{"compound": "α-Al2O3", "system": "Be_Al", "method": "DD-RSH-CAM", "remark": "a charge may not be stable; the carriers may be the host's own; the host's gap may be too wide; this method missed its lab check", "transition level above valence band (+1/0) [eV]": 2.28}
{"compound": "monoclinic HfO2", "space_group": "P21/c", "system": "vacancy of O next to interstitial H, on the O site with 3 Hf neighbours at a mean 2.08 Å, net spin 1 μB at charge 0 and 0 μB at charge -1, in a metastable form at charge -1", "method": "DFT (r2SCAN)", "remark": "one charge is never the lowest (negative U); this method missed its lab check", "transition level above valence band (0/-1) [eV]": 4.50, "transition level below conduction band (0/-1) [eV]": 0.09}
{"compound": "diamond cubic Si", "system": "complex formed by interstitial vanadium and substitutional Au, net spin moment: 2 μB for charge 0, 3 μB for charge -1", "method": "HISS", "remark": "this method missed its lab check", "transition level above valence band (0/-1) [eV]": 0.89, "transition level below conduction band (0/-1) [eV]": 0.53}